First-principles data

rev-vdW-DF2 predicts that *SiN(C(CH$_{3}$)(NCH$_{3}$))(CH$_{3}$) dissociation to *Me-amd + *Si on Ru(10$\bar{1}$1) (Me-amd: N,N'-dimethylacetamidinate) (remark: not checked against measurements) has an energy of reaction with all species adsorbed separately of -0.38 eV.

rev-vdW-DF2 gives the reaction cyclo[CH(O)CHCHCHCH]* → cyclo[CCHCH(O)CHCH]* + H* on Mo(321) (remark: not checked against measurements) an energy of reaction with all species adsorbed separately of -0.15 eV.

rev-vdW-DF2//r²SCAN+rVV10 gives the reaction O-H* + HfCp(OMe)3 → O-Hf(C5H5)(OMe)2* + MeOH (HfCp(OMe)3 = (cyclopentadienyl)trimethoxohafnium) on methylated amorphous SiO2 (a model of SiOCH), with 2.8 Si-CH3 and 1.4 OH per nm² (1.45 nm² cell) (remark: not checked against measurements; one patch of a glass that a learned potential made; the slab may have a lower form) a ΔE, separated reactants → adsorbed products of -1.14 eV, a reaction energy between isolated reactants and isolated products of -0.69 eV and a reaction energy for desorption of the gaseous product of 0.44 eV.